First-principles data

## hexagonal WMo2Se2Te4 (#187), biaxial ε_∥ = -4.5%, (0001) plane
DFT (LDA) results
energy relative to the unstrained cell: 61.74 meV/atom
mean in-plane stress, positive in tension: -10.18 GPa

## monoclinic MgPbHgSnTe4 (#10)
PET-MAD-S 1.6 (machine-learned potential) results
remark: without LO-TO splitting
highest zone-center phonon frequency: 171 cm-1

## BiSbSTeSe (Cm), -1% biaxial strain in the (100) plane
r²SCAN+D3(BJ) results
energy relative to the unstrained cell: 1.477 meV/atom
mean in-plane stress, positive in tension: -0.816 GPa

## Heusler MnFe2Si, strained +2.4% in shear between [110] and [001]
hybrid DFT (HSE06) results
remark: doubtful: the cells may be in different spin or electronic states, so their differences needn't come from the stated change; without LO-TO splitting
highest zone-center phonon frequency: 318 cm-1

## Au2AgIn (I-4m2)
DFT (r2SCAN) results
density of states within about 0.2 eV of the Fermi level: 0.278 states/eV per atom
mean Fermi velocity: 11.54 10⁵ m/s
Drude plasma energy (mean over directions): 7.648 eV
Drude plasma energy (in the basal plane): 7.991 eV
Drude plasma energy (along c): 6.910 eV
resistivity times mean free path, ρλ (mean over directions): 10.84 10⁻¹⁶ Ω m²

## orthorhombic Mg7ZnO8 (#65)
hybrid DFT (HSE06) results
computed band gap: 5.42 eV

## trigonal BaCo2F6 (#162)
LDA+U results
net magnetic moment: 0.67 μB/atom

## monoclinic Nb3C2 (#12)
DFT-PBEsol results
bulk modulus: 238 GPa

## Zr3SeTe5 (P3m1)
mBEEF results
remark: doubtful: it includes the strain energy of another functional's geometry
formation energy: -1.04 eV/atom

## trigonal CsRbAg2Te2 (#164)
DFT (r2SCAN) results
mean electron effective mass: 0.11 m_e

## monoclinic Sc6Sn2SiTe3 (#12)
rev-vdW-DF2 results
computed band gap: 0.00 eV

## orthorhombic SnSiO4 (#65), biaxial ε_∥ = +1%, (010) plane
DFT-PBEsol results
energy relative to the unstrained cell: 4.193 meV/atom
mean in-plane stress, positive in tension: 6.910 GPa

## Ga2Al2P3Sb (R3m), +6.75% shear strain between [0001] and [1-100]
HLE17 results
computed band gap: 0.38 eV

## tetragonal CaBe2PAs (#107)
DFT-PBEsol results
lowest optical phonon at the zone centre (negative if imaginary): 98.79 cm⁻¹
mean lattice thermal conductivity at 300 K: 2.964 W/(m K)
lattice thermal conductivity across the c axis at 300 K: 3.446 W/(m K)
lattice thermal conductivity along the c axis at 300 K: 2.000 W/(m K)
mean lattice thermal conductivity at 300 K with a single isotope of each element: 2.967 W/(m K)

## orthorhombic BaCa3S4 (#65)
AM05 results
computed band gap: 2.13 eV

## monoclinic Na2ScPS4 (#10)
r²SCAN+D3(BJ)-ATM results
computed band gap: 1.34 eV

## monoclinic Mg2Ge2AsP3 (#5)
DFT (r2SCAN) results
mean distance from P to its 4 nearest neighbours: 2.438 Å
mean distance from As to its 4 nearest neighbours: 2.513 Å

## rhombohedral Au3AgZn4 (#166)
hybrid DFT (HSE06) results
lowest optical phonon at the zone centre (negative if imaginary): 40.76 cm⁻¹

## tetragonal TaHfWMo (#99), constrained to the TaNbWMo lattice
DFT (r2SCAN) results
mean distance to the nearest neighbour: 2.767 Å
mean distance from the Hf site to its 8 nearest neighbours: 2.829 Å

## monoclinic scandium aluminate (ScAlO3) (#11), biaxial ε_∥ = -1.5%, (100) plane
DFT (r2SCAN) results
energy relative to the unstrained cell: 4.351 meV/atom
mean in-plane stress, positive in tension: -3.960 GPa

## tetragonal magnesium boron nitride (Mg3BN3) (#123), biaxial ε_∥ = +3%, (001) plane
DFT (r2SCAN) results
lowest optical phonon at the zone centre (negative if imaginary): 153.0 cm⁻¹

## MgAgCu (P4/nmm)
hybrid DFT (HSE06) results
remark: doubtful: it includes the strain energy of another functional's geometry
formation energy: -0.10 eV/atom

## GaAl4As5 (Imm2)
DFT (r2SCAN) results
lowest optical phonon at the zone centre (negative if imaginary): 72.96 cm⁻¹
mean lattice thermal conductivity at 300 K: 45.94 W/(m K)
mean lattice thermal conductivity at 300 K with a single isotope of each element: 46.41 W/(m K)

## tetragonal AgCuAl2S4 (#121)
PET-OMat-S+D3(BJ) (machine-learned potential) results
remark: without LO-TO splitting
highest zone-center phonon frequency: 458 cm-1